Simulation summary

| crystal | space group | case | functional | LDA energy above the lower-energy polymorph in the trial report [meV/atom] |
|---|---|---|---|---|
| YNiSi | #62 | compare: structure | LDA against the same structure relaxed again | -22 |